- Ru2ZnSi [Cmcm]: r²SCAN average QTAIM atomic volume of Ru 15.5 Å³, average QTAIM atomic volume of Zn 10.0 Å³, average QTAIM atomic volume of Si 10.2 Å³
- Pt-Ga compound Pt2Ga [Pnma]: r²SCAN PDOS(E_F) of platinum 5d orbitals per eV per atom of Pt 0.35, PDOS(E_F) of gallium 4s orbitals per eV per atom of Ga 0.059, PDOS(E_F) of gallium 4p orbitals per eV per atom of Ga 0.23